With r2SCAN meta-GGA, we obtain for Ca₂Ti₂O₅Se₂ (C2/m, no. 12) an enthalpy of formation of -2.80 eV/atom.
With r2SCAN+rVV10, we obtain for C₁₂H₂₀O₂ (P2₁, no. 4) an enthalpy of formation of -0.21 eV/atom.
With r2SCAN meta-GGA, we obtain for ErFe4Ge2 (Pnnm) an enthalpy of formation of -0.30 eV/atom.
Calculations on Fr₅TlCl₆ (C2/m, no. 12) with r2SCAN+rVV10 yield an enthalpy of formation of -2.04 eV/atom.
With r2SCAN meta-GGA, we obtain for BaCo2In3 (Cmcm) an enthalpy of formation of -0.14 eV/atom.
With r2SCAN meta-GGA, we obtain for VRuIrGa (F-43m, no. 216) an enthalpy of formation of -0.52 eV/atom.
Calculations on LaAs2P3 (P21/m) with r2SCAN meta-GGA yield an enthalpy of formation of -0.65 eV/atom.
Calculations on LaPuBr5 (P21/m) with r2SCAN+rVV10 yield an enthalpy of formation of -2.07 eV/atom.
With r2SCAN meta-GGA, we obtain for Ti₆VBi₂ (P-62m, no. 189) an enthalpy of formation of -0.12 eV/atom.
With r2SCAN meta-GGA, we obtain for MnPt₂Cu₅ (Pbam, no. 55) an enthalpy of formation of -0.25 eV/atom.
With r2SCAN+U+rVV10, we obtain for RbNaCoBr₄ (P2₁/m, no. 11) an enthalpy of formation of -1.36 eV/atom.
With r2SCAN meta-GGA, we obtain for Ba₃Ag₃Zn₈ (Immm, no. 71) an enthalpy of formation of -0.17 eV/atom.
With r2SCAN+rVV10, we obtain for Na₄ScPa₃Se₈ (R-3m, no. 166) an enthalpy of formation of -1.58 eV/atom.
With r2SCAN meta-GGA, we obtain for La₃RhAg (Pnma, no. 62) an enthalpy of formation of -0.47 eV/atom.
Calculations on SrLaPd₂Ge₄ (Amm2, no. 38) with r2SCAN meta-GGA yield an enthalpy of formation of -0.77 eV/atom.
Calculations on Ta5Co8 (R-3m) with r2SCAN meta-GGA yield an enthalpy of formation of -0.06 eV/atom.
With r2SCAN+rVV10, we obtain for Cs3NaU2S6 (C2/m) an enthalpy of formation of -1.72 eV/atom.
With r2SCAN meta-GGA, we obtain for ScIrSi₃ (I4mm, no. 107) an enthalpy of formation of -0.66 eV/atom.
With r2SCAN+rVV10, we obtain for In₅Se₅Br (Pmn2₁, no. 31) an enthalpy of formation of -0.69 eV/atom.
With r2SCAN+rVV10, we obtain for SrBi (P4/mmm, no. 123) an enthalpy of formation of -0.94 eV/atom.
Calculations on CeAuI₅ (C2/c, no. 15) with r2SCAN+rVV10 yield an enthalpy of formation of -0.86 eV/atom.
With r2SCAN+rVV10, we obtain for C₂₄H₁₄N₂ (P2₁, no. 4) an enthalpy of formation of 0.17 eV/atom.
Calculations on SrBi4Fe4TiO15 (Cm) with r2SCAN+U yield an enthalpy of formation of -1.90 eV/atom.
Calculations on Ni₂Rh (P2₁/m, no. 11) with r2SCAN meta-GGA yield an enthalpy of formation of 0.02 eV/atom.
With r2SCAN meta-GGA, we obtain for YbPtP (P-6m2, no. 187) an enthalpy of formation of -1.36 eV/atom.
With r2SCAN+rVV10, we obtain for C16H8Ag2F6N2O4 (C2/c) an enthalpy of formation of -0.54 eV/atom.
With r2SCAN+U, we obtain for K2PuCl5 (Pnma) an enthalpy of formation of -2.40 eV/atom.
Calculations on K₂CeDySe₄ (P2/m, no. 10) with r2SCAN+rVV10 yield an enthalpy of formation of -2.04 eV/atom.
With r2SCAN meta-GGA, we obtain for LiCeZrS4 (Imma) an enthalpy of formation of -1.95 eV/atom.
With r2SCAN meta-GGA, we obtain for Ti₂MnFe (P4/mmm, no. 123) an enthalpy of formation of -0.16 eV/atom.
With r2SCAN meta-GGA, we obtain for α-Ta₃P an enthalpy of formation of -0.67 eV/atom.
Calculations on SrAg₃Bi₂ (C2/m, no. 12) with r2SCAN+rVV10 yield an enthalpy of formation of -0.29 eV/atom.